GGA-PBE run on ordered PdNiSi0.5Ge1.5 [#6], manganese substitutional on nickel (next to 4 Ge, 4 Pd and 2 Si), doped with 12.5% manganese, biaxially strained by +3% in the ordered crystal's own (001) plane finished: N(E) within ~0.4 eV of E_F = 0.341 states/eV per atom, DOS spin polarization near E_F = -9.97 %, total spin moment m_s of the cell = 1.743 μ_B, largest atomic spin magnetic moment = 2.005 μ_B
GGA-PBE run on SrPbHfRuO6 [#47] (remark: doubtful) finished: N(E) within ~0.4 eV of E_F = 0.286 states/eV per atom, largest atomic spin magnetic moment = 1.353 μ_B
GGA-PBEsol run on HfVO4 [#65] (remark: doubtful) finished: N(E) within ~0.4 eV of E_F = 0.444 states/eV per atom, DOS spin polarization near E_F = 98.05 %
LAK run on WTi4C5 [R-3m] finished: N(E) within ~0.4 eV of E_F = 0.217 states/eV per atom
r²SCAN run on PdPt3As8 [#148] finished: N(E) within ~0.4 eV of E_F = 0.087 states/eV per atom, E_mix (ref. PtAs2 and PdAs2, both Pa-3) = 0.750 meV/atom
PW91 run on Zr2CSi [#26], neutral silicon interstitial, 32 atoms per supercell finished: N(E) within ~0.4 eV of E_F = 0.379 states/eV per atom
revTPSS run on GaAlNAs [Pmc21] finished: N(E) within ~0.4 eV of E_F = 0.032 states/eV per atom
GGA-PBEsol run on ordered Hf0.5Zr1.5NbZn3 [#35] finished: N(E) within ~0.4 eV of E_F = 0.670 states/eV per atom, E_mix (ref. HfZrZn2 and NbZrZn2, both P4mm) = 0.125 meV/atom
r²SCAN run on NbW6 [#69] (remark: doubtful: the average over energy may be far from the value at the Fermi level itself, and can even change the other way) finished: N(E) within ~0.4 eV of E_F = 0.416 states/eV per atom
revTPSS run on MnTe2 [Pa-3] finished: N(E) within ~0.4 eV of E_F = 0.618 states/eV per atom, DOS spin polarization near E_F = -12.00 %, largest atomic spin magnetic moment = 3.450 μ_B [measured: ordered moment = 5 μB (cubic, for Mn, 4.2 K)]
GGA-PBE run on Ag3Sb [Pmmn] finished: N(E) within ~0.4 eV of E_F = 0.263 states/eV per atom
rVV10 run on ordered W0.5Mo0.5STe [#6], arsenic substitutional on sulfur (site 4 of 4), 12.5% As doping (remark: doubtful: the average over energy may be far from the value at the Fermi level itself, and can even change the other way) finished: N(E) within ~0.4 eV of E_F = 0.320 states/eV per atom
GGA-PBEsol run on Nb3V3Ga2 [#155] finished: N(E) within ~0.4 eV of E_F = 1.398 states/eV per atom, DOS spin polarization near E_F = -3.29 %, largest atomic spin magnetic moment = 0.275 μ_B
DFT-LDA run on rocksalt titanium carbide, phosphorus substitutional on carbon, 1 out of 16 finished: N(E) within ~0.4 eV of E_F = 0.192 states/eV per atom
GGA-PBEsol run on Si6C5Ge [Pmm2], In substituting for Si (site 3 of 4), 1 in 24 finished: N(E) within ~0.4 eV of E_F = 0.058 states/eV per atom
GGA-PBEsol run on HfCoNiSi2 [C2/m], Al substituting for Si (next to 3 Co, 1 Ni and 1 Si), 1 in 12 finished: N(E) within ~0.4 eV of E_F = 0.625 states/eV per atom
GGA-PBE run on WC-type niobium nitride, carbon substitutional on nitrogen, 5.56% C-doped, under -0.5% (0001) epitaxial strain finished: N(E) within ~0.4 eV of E_F = 0.184 states/eV per atom
GGA-PBE run on AlB2-type yttrium diboride [#191] finished: N(E) within ~0.4 eV of E_F = 0.330 states/eV per atom
r²SCAN run on Pt3ZnS6 [Cmmm] finished: N(E) within ~0.4 eV of E_F = 0.100 states/eV per atom
SCAN run on Nb3B2 [#127] finished: N(E) within ~0.4 eV of E_F = 0.288 states/eV per atom
GGA-PBEsol run on C15 LuFe2 [#227], scandium substitutional on lutetium, 12.5% Sc doping finished: N(E) within ~0.4 eV of E_F = 0.920 states/eV per atom, DOS spin polarization near E_F = -3.40 %, total spin moment m_s of the cell = 23.84 μ_B, largest atomic spin magnetic moment = 1.782 μ_B
optB88-vdW run on NbWSSe3 [#156] finished: N(E) within ~0.4 eV of E_F = 0.415 states/eV per atom
r²SCAN run on Hf2Si2PI [#99] finished: N(E) within ~0.4 eV of E_F = 0.246 states/eV per atom
SCAN run on ordered Sn0.125Ge0.625Si0.25 [#156] finished: N(E) within ~0.4 eV of E_F = 0.050 states/eV per atom